compound; symmetry; case; theory; remark; result; measured
zinc-blende CdS; F-43m; (110) surface, 14.6 Å film; PBE0@PBE; -; theoretical min. direct gap 2.952 eV; bulk CdS (cubic, F-43m): band gap = 2.41 eV
(001) HfTi2N3 surface; #71; slab thickness = 9.3 Å; PET-MAD-S 1.6 (machine-learned potential); -; surface energy γ 3.0 J/m²; -
WMo3C4; #44; -; MACE-MPA-0 (machine-learned potential); -; formation energy from the elements -0.1 eV per atom; -
In2AsSb; #115; -; r2SCAN+rVV10; -; theoretical highest occupied to lowest unoccupied eigenvalue gap 0.000 eV; -
(100) CoAgSn2 surface; #31; slab thickness = 5.8 Å; GGA-PBE; doubtful: it includes the strain energy of another functional's geometry; surface energy γ 0.8 J/m²; -
MgAg; #221; -; GGA-PBE; -; "electronic density of states near the Fermi level (within about 0.2 eV) 0.272 states/eV per atom; average v_F 12.81 10⁵ m/s"; -
(010) Ti9Se2 surface; #55; slab thickness = 23.0 Å; GGA-PBEsol; -; electronic density of states near the Fermi level (within about 0.2 eV) 1.229 states/eV per atom; -
(001) K2NiF4-type Cs2AgF4 surface; #139; slab thickness = 14.8 Å; r²SCAN; -; theoretical band gap E_g 0.0 eV; bulk Cs2AgF4 (phase not stated): optical gap = 2.2 eV (optical absorption)
Bi2SeS2; #6; two-dimensional (2D) nanosheet, N = 2 layers; PBE+D3(BJ); -; "average nearest-neighbor distance ⟨d_NN⟩ 2.794 Å; thickness excluding van der Waals radii 16.28 Å; average layer spacing d_avg 9.341 Å"; -
(010) SrCaNi4As4 surface; #12; slab thickness = 8.2 Å; GGA-PBEsol; -; electronic density of states near the Fermi level (within about 0.2 eV) 0.574 states/eV per atom; -
W3S5Se; #8; two-dimensional (2D) nanosheet, N = 2 layers; PBE+D3(BJ); doubtful; electron affinity χ 3.6 eV; -
InAl2As3; #119; -; GGA-PBEsol; doubtful; static dielectric constant ε_0 13; -